Simulation summary

* Mn2CoGe in F-43m, cubic, -1.5% axial strain in the [001] direction: DFT-r2SCAN average volume per atom 13.2 Å³ per atom
* Mg3Zn3S5Se in P3m1: PET-OMAD-S (machine-learned potential) average volume per atom 21.4 Å³ per atom
* tungsten triselenide in Im-3, cubic, under biaxial strain of -2% in the (001) plane: DFT-PBEsol average volume per atom 21.0 Å³ per atom
* LiScSTe in Cc, monoclinic: SevenNet-l3i5 (machine-learned potential) average volume per atom 28.4 Å³ per atom
* infinite-layer SrCuO2 in P4/mmm, tetragonal: DFT-PBEsol average volume per atom 12.9 Å³ per atom
* GaAl2N3 in P-3m1, at 4 GPa: PET-OMat-S (machine-learned potential) average volume per atom 8.7 Å³ per atom
* RbAuS2 in Pmmm: DFT-PBEsol average volume per atom 27.6 Å³ per atom
* ScWB2 in Amm2, orthorhombic: N12 average volume per atom 11.1 Å³ per atom
* HfPt2S3Se3 in P3m1, trigonal: vdW-DF average volume per atom 23.4 Å³ per atom
* CdZn3W4Se16 in P2, monoclinic: DFT-PBEsol average volume per atom 22.5 Å³ per atom
* SnGe in P-3m1, trigonal, pressure: 4 GPa: MACE-MPA-0 (machine-learned potential) average volume per atom 27.6 Å³ per atom
* Pd2Al in C2/m, monoclinic: DFT-r2SCAN average volume per atom 14.7 Å³ per atom
* CuAu-ordered Ga2AsSb in P-4m2: PET-OMAD-S (machine-learned potential) average volume per atom 25.5 Å³ per atom
* Sb4Se4BrCl3 in P3m1, trigonal: PET-OMat-S+D3(BJ) (machine-learned potential) average volume per atom 28.4 Å³ per atom
* SiAsS in P-1: rev-vdW-DF2 average volume per atom 23.1 Å³ per atom
* AcZn2VN4 in I-42m, tetragonal, +2% axial strain in the [001] direction: DFT-PBEsol average volume per atom 13.1 Å³ per atom